Computed values

1. Na2LiAgBe4Sb4 in C2/m: GGA-PBEsol hole effective mass (harmonic mean over directions) 0.377 m_e, Voigt–Reuss–Hill shear modulus 22.00 GPa, Hill Young's modulus EH 55.80 GPa, maximum zone-centre vibrational frequency of the computational cell 496.4 1/cm, Poisson's ratio (Voigt–Reuss–Hill average) 0.268, vL (polycrystal) 3.823 km/s